Simulation summary

With r2SCAN+rVV10, we obtain for orthorhombic CdNi<sub>2</sub>La<sub>2</sub> (Cmmm) an atomic volume of 23 Å^3/atom.